{"formula": "Ag1 Cu1 In2 S4", "sg": "I4̄, No. 82", "xc": "DFT-r2SCAN", "highest zone-centre vibration of the computed cell [cm⁻¹]": 319.2, "energy of mixing from CuInS2 and AgInS2 in the I-42d structure [meV/atom]": 6.040}